DFT results

| Compound | Space group | Functional | DOS at the Fermi level [per eV per atom] |
|---|---|---|---|
| Al2GaCa8 | C2/m, No. 12 | DFT-r2SCAN | 0.29 |
| Y4IrTe | Pnma | DFT-r2SCAN | 0.68 |
| Remeika phase Sn13Co4La3 | - | DFT-r2SCAN | 0.35 |
| SnAs2Po4 | R-3m, No. 166 | r2SCAN+rVV10 | 0.050 |
| ZnNi12Mn3 | P4/mmm, No. 123 | DFT-r2SCAN | 0.48 |
| Sn4Zn3AgLa2 | P-4m2, No. 115 | DFT-r2SCAN | 0.25 |
| Cu2Ni2La | I4/mmm, No. 139 | DFT-r2SCAN | 0.46 |
| Co3MoTi4 | P4/mmm, No. 123 | DFT-r2SCAN | 0.66 |
| ZnHgRbF6 | C2/m, No. 12 | DFT-r2SCAN | 0.27 |
| InZn2Ta | P4/mmm, No. 123 | DFT-r2SCAN | 0.21 |
| MoRu3 | P63/mmc | DFT-r2SCAN | 0.98 |
| Sc2Ni3Rh3 | Pmmm | DFT-r2SCAN | 0.78 |